Calculations on C22H46N6S2 (space group P-1) with r2SCAN+rVV10 yield a volume of 8 Å³ per atom.

Calculations on Pd14AgTe (space group Amm2) with r²SCAN yield a volume of 15 Å³ per atom.

Calculations on Zr5In2Ge2 (space group Cmce) with r²SCAN yield a volume of 21 Å³ per atom.

With r2SCAN+rVV10, we obtain for wurtzite GaSb (space group P6_3mc) a volume of 28 Å³ per atom.

Calculations on V3CrRh (space group C2/m) with r²SCAN yield a volume of 13 Å³ per atom.

Calculations on Ba4N2HI (space group R-3m) with r2SCAN+rVV10 yield a volume of 27 Å³ per atom.

With r²SCAN, we obtain for La2Au2Al3 (space group C2/m) a volume of 22 Å³ per atom.

Calculations on Rb2TeI2Br4 (space group I4/mmm) with r2SCAN+rVV10 yield a volume of 37 Å³ per atom.